Calculated properties

- strontium titanate (SrTiO3) [Pm-3m], cubic perovskite structure, in tension along [100], other stresses relaxed: r2SCAN meta-GGA (remark: in r2SCAN the structure is unstable, or nearly so, even before it's strained) Ti-O bond length (most elongated bond of this type) under a tensile strain of 27.5% 2.490 Å, Ti-O bond length (most elongated bond of this type) under a tensile strain of 30% 2.539 Å